## rhombohedral AlTaW2Mo4 (space group R-3m)
PET-OMat-S (machine-learned potential) results
bulk modulus B_0: 230 GPa

## orthorhombic NaCuGaS3 (space group Imm2)
MACE-MPA-0 (machine-learned potential) results
V/N: 19.1 Å³/atom